DFT results

* gas-phase reaction OsCp2 + H2O → OsCp(OH) + CpH: PBE0-D3(BJ) (remark: not checked against measurements; the saddle lies below the separated products; the barrier from the reactants' complex may be much higher) one-step enthalpic barrier at 298 K, measured from the isolated reactants 207.5 kJ mol⁻¹, ΔS_act at 298 K, 1 bar (one step, reactants at infinite separation) -130 J/(mol K)
* gas-phase reaction Sn(OMe)4 → SnH(OMe)3 + HCHO: ωB97M-V//PBE0-D3(BJ) (remark: not checked against measurements) enthalpy of activation, ΔH‡, at T = 298 K for one step 206.7 kJ mol⁻¹, one-step Gibbs energy of the transition state relative to the reactants at 298 K and 1 bar 211 kJ mol⁻¹, one-step Gibbs energy of the transition state relative to the reactants at 500 K and 1 bar 212 kJ mol⁻¹, one-step Gibbs energy of the transition state relative to the reactants at 700 K and 1 bar 213 kJ mol⁻¹
* gas-phase reaction HfI4 + Si(OH)3(Si(OH)3) → Hf(Si(OH)3)I3 + SiI(OH)3, second reactant: a molecular model of an oxygen vacancy, which is an Si-Si bond; surface modeled: silica: r²SCAN-D4//ωB97X-D3(BJ) (remark: not checked against measurements; the saddle lies below the separated products; another of the model's groups binds in the highest saddle, which may lie too low) activation enthalpy at 298 K relative to the separated reactants on the singlet surface 70.8 kJ mol⁻¹
* gas-phase ligand-exchange reaction SiHCl3 + SiH2I2 → SiHCl2I + SiH2ClI: CCSD(T)//ωB97X-D3(BJ) (remark: not checked against measurements; its basis overbinds saddles with such heavy atoms, so the barrier is probably too low) activation enthalpy at 298 K relative to the separated reactants on the singlet surface 170.2 kJ mol⁻¹
* gas-phase reaction Hf(NEtMe)(OMe)3 → HfH(OMe)3 + MeN=CHMe: CCSD(T)//PBE0-D3(BJ) (remark: not checked against measurements; the saddle lies below the separated products) enthalpy of activation, ΔH‡, at T = 298 K for one step 167.6 kJ mol⁻¹
* the gas-phase reaction Ti(C5Me5)(OtBu)3 → Ti(C5Me5)(OH)(OtBu)2 + Me2C=CH2: ωB97M(2)//PBE0-D3(BJ) (remark: not checked against measurements) enthalpy of activation, ΔH‡, at T = 298 K for one step 226.4 kJ mol⁻¹
* the gas-phase reaction GaH2(iBu) → GaH + isobutane: PBE0-D3(BJ) (remark: not checked against measurements) enthalpy of activation, ΔH‡, at T = 298 K for one step 253.0 kJ mol⁻¹, single-step entropy of activation, ΔS‡, at 298 K and 1 bar 5 J/(mol K)
* gas-phase ligand-exchange reaction PtCl2(CO)2 + SiH(CH3)3 → PtHCl(CO)2 + SiCl(CH3)3: ωB97M-V//ωB97X-D3(BJ) (remark: not checked against measurements; a far lower saddle may exist) activation enthalpy at 298 K relative to the separated reactants on the singlet surface 82.0 kJ mol⁻¹
* gas-phase reaction Y(NEt2)3 → YH(NEt2)2 + EtN=CHMe: CCSD(T)//PBE0-D3(BJ) (remark: not checked against measurements; the saddle lies below the separated products) enthalpy of activation, ΔH‡, at T = 298 K for one step 92.2 kJ mol⁻¹
* gas-phase reaction ZnCl(NHEt) → ZnHCl + HN=CHMe: CCSD(T)//PBE0-D3(BJ) (remark: not checked against measurements) enthalpy of activation, ΔH‡, at T = 298 K for one step 168.8 kJ mol⁻¹
* the gas-phase protolysis SiHCl3 + (CH3)2NNH2 → SiCl3NHN(CH3)2 + H2: PW6B95-D3(BJ)//ωB97X-D3(BJ) (remark: the same calculation in ωB97M-V missed its lab check on activation energies) activation enthalpy at 298 K relative to the separated reactants on the singlet surface 145.6 kJ mol⁻¹
* gas-phase reaction TaCl5 + H2S → TaCl4(SH) + HCl: PBE0-D3(BJ) (remark: not checked against measurements; the saddle lies below the separated products; the barrier from the reactants' complex may be much higher) one-step enthalpic barrier at 298 K, measured from the isolated reactants 13.3 kJ mol⁻¹, ΔS_act at 298 K, 1 bar (one step, reactants at infinite separation) -148 J/(mol K)
* the gas-phase reaction La(OiPr)3 + H2O → La(OH)(OiPr)2 + iPrOH: CCSD(T)//PBE0-D3(BJ) (remark: not checked against measurements; the saddle lies below the separated products; the reactants first form a complex; the barrier from the reactants' complex may be much higher) one-step enthalpic barrier at 298 K, measured from the isolated reactants -65.4 kJ mol⁻¹
* gas-phase reaction Si(OiPr)4 + H2S → Si(OiPr)3(SH) + iPrOH: ωB97M(2)//PBE0-D3(BJ) (remark: not checked against measurements; the barrier from the reactants' complex may be much higher) one-step enthalpic barrier at 298 K, measured from the isolated reactants 126.1 kJ mol⁻¹
* gas-phase formation of Zn(C2H5)(SiH3) and C2H6 from Zn(C2H5)2 and SiH4 by silylation: PW6B95-D3(BJ)//ωB97X-D3(BJ) (remark: not checked against measurements) activation enthalpy at 298 K relative to the separated reactants on the singlet surface 162.8 kJ mol⁻¹
* gas-phase ligand exchange NbH3Cp2 + Al(CH3)3 → NbH2(CH3)Cp2 + AlH(CH3)2: PBE0-D3(BJ)//ωB97X-D3(BJ) (remark: not checked against measurements) activation enthalpy at 298 K relative to the separated reactants on the singlet surface 101.4 kJ mol⁻¹
* gas-phase reaction ZnH(SH) → Zn + H2S: ωB97M-V//PBE0-D3(BJ) (remark: not checked against measurements; spin-contaminated) enthalpy of activation, ΔH‡, at T = 298 K for one step 283.2 kJ mol⁻¹, one-step Gibbs energy of the transition state relative to the reactants at 298 K and 1 bar 280 kJ mol⁻¹, one-step Gibbs energy of the transition state relative to the reactants at 500 K and 1 bar 278 kJ mol⁻¹, one-step Gibbs energy of the transition state relative to the reactants at 700 K and 1 bar 277 kJ mol⁻¹
* gas-phase reaction P(NMe2)3 + HF → PF(NMe2)2 + HNMe2: ωB97M(2)//PBE0-D3(BJ) (remark: not checked against measurements; the barrier from the reactants' complex may be much higher) one-step enthalpic barrier at 298 K, measured from the isolated reactants 65.5 kJ mol⁻¹
* gas-phase reaction Ti(NEt2)4 + H2S → Ti(NEt2)3(SH) + HNEt2: ωB97M-V//PBE0-D3(BJ) (remark: not checked against measurements; the barrier from the reactants' complex may be much higher) one-step enthalpic barrier at 298 K, measured from the isolated reactants 5.9 kJ mol⁻¹, ΔG^‡ at 298 K, 1 bar for one step, referenced to isolated reactants 57 kJ mol⁻¹, ΔG^‡ at 500 K, 1 bar for one step, referenced to isolated reactants 91 kJ mol⁻¹, ΔG^‡ at 700 K, 1 bar for one step, referenced to isolated reactants 124 kJ mol⁻¹
* gas-phase reaction TiEtCl3 → TiHCl3 + C2H4: ωB97M-V//PBE0-D3(BJ) (remark: not checked against measurements; the saddle lies below the separated products) enthalpy of activation, ΔH‡, at T = 298 K for one step 138.6 kJ mol⁻¹, one-step Gibbs energy of the transition state relative to the reactants at 298 K and 1 bar 142 kJ mol⁻¹, one-step Gibbs energy of the transition state relative to the reactants at 500 K and 1 bar 143 kJ mol⁻¹, one-step Gibbs energy of the transition state relative to the reactants at 700 K and 1 bar 145 kJ mol⁻¹
* gas-phase formation of MoO2(SiCl3)Br and HBr from MoO2Br2 and SiHCl3 by silylation: ωB97M-V//ωB97X-D3(BJ) (remark: not checked against measurements) activation enthalpy at 298 K relative to the separated reactants on the singlet surface 175.1 kJ mol⁻¹
* gas-phase reaction TeH(NHMe) → Te + MeNH2: PBE0-D3(BJ) (remark: not checked against measurements; the products need a change of spin) enthalpy of activation, ΔH‡, at T = 298 K for one step 139.7 kJ mol⁻¹, single-step entropy of activation, ΔS‡, at 298 K and 1 bar -3 J/(mol K)
* gas-phase reaction SiH3(NEt2) → SiH2 + HNEt2: r²SCAN-D4//PBE0-D3(BJ) (remark: not checked against measurements; the saddle lies below the separated products) enthalpy of activation, ΔH‡, at T = 298 K for one step 251.9 kJ mol⁻¹
* the gas-phase addition Nb((CH3)3CN)(N(CH3)2)3 + H2 → NbH((CH3)3CNH)(N(CH3)2)3: r²SCAN-D4//ωB97X-D3(BJ) (remark: not checked against measurements) activation enthalpy at 298 K relative to the separated reactants on the singlet surface 113.0 kJ mol⁻¹